Within r²SCAN+rVV10, the reaction O-Si(NMe2)3* + NH3 → O-Si(NH2)(NMe2)2* + HNMe2 (co-reactant's ligand exchange; following O-H* + Si(NMe2)4 → O-Si(NMe2)3* + HNMe2; the grafted Si is bonded to one O of the surface) on α-cristobalite SiO2(101) surface with 4.9 single silanol groups/nm² (1.63 nm² cell) is found to have a highest occupied level of the slab relative to the vacuum level after the reaction and removal of any gaseous product of -5.32 eV, a lowest unoccupied energy level of the product slab with respect to vacuum, without any gaseous by-product of -0.88 eV and a Δμ_⊥ per cell after the step vs. the surface before it (positive outward, any gas product removed) of 0.03 e Å. The reaction N-Zr(NH2)2(NMe2)* + NH3 → N-Zr(NH2)3* + HNMe2 (co-reactant's ligand exchange; following N-H* + Zr(NMe2)4 → N-Zr(NMe2)3* + HNMe2 and then N-Zr(NMe2)3* + NH3 → N-Zr(NH2)(NMe2)2* + HNMe2 and then N-Zr(NH2)(NMe2)2* + NH3 → N-Zr(NH2)2(NMe2)* + HNMe2; the grafted Zr is bonded to one N, one NH and one NH2 of the surface) on β-Si3N4(0001) slab with 6.0 NH2 and 6.0 NH surface sites per nm² (1.50 nm² cell) was studied in r²SCAN+rVV10, where its highest occupied level of the slab relative to the vacuum level after the reaction and removal of any gaseous product equals -4.76 eV, its lowest unoccupied energy level of the product slab with respect to vacuum, without any gaseous by-product equals -0.89 eV and its Δμ_⊥ per cell after the step vs. the surface before it (positive outward, any gas product removed) equals 0.02 e Å.